Simulation summary

| crystal | space group | system | theory | remark | heat of solution ΔH<sub>sol</sub> from the pure element [eV] |
|---|---|---|---|---|---|
| Pd<sub>8</sub>Te | I4/mmm, tetragonal | Mg at infinite dilution | r2SCAN | it replaces Te; with a chemical potential of -1.25 eV for the replaced atom | -2.21 |
| orthorhombic platinum silicide | - | Mg at infinite dilution | r2SCAN | it replaces Si; with a chemical potential of -0.44 eV for the replaced atom | -1.43 |
| hP12-tungsten diboride | P6<sub>3</sub>/mmc, hexagonal | dilute O incorporated on the B sublattice (OB) | r2SCAN | with a chemical potential of -0.25 eV for the replaced atom | 0.60 |
| Ni2HfSb | P63/mmc | dilute Mn solute | r2SCAN | it replaces Hf; with a chemical potential of -1.78 eV for the replaced atom | 0.10 |
| In<sub>2</sub>SbAs | P-4m2, tetragonal | Mn at infinite dilution | r2SCAN+rVV10 | it replaces In; with a chemical potential of -0.4 eV for the replaced atom | 0.26 |
| eta2-CuAl | - | Se at infinite dilution | r2SCAN | it replaces Al; with a chemical potential of -0.26 eV for the replaced atom | 1.31 |
| L12-ordered NiPt<sub>3</sub> | - | Sn at infinite dilution | r2SCAN | it replaces Ni; with a chemical potential of -0.31 eV for the replaced atom | -0.98 |
| Sc<sub>5</sub>Ge<sub>3</sub> | P6<sub>3</sub>/mcm, hexagonal | Cr at infinite dilution | r2SCAN | it replaces Sc; with a chemical potential of -0.85 eV for the replaced atom | 0.70 |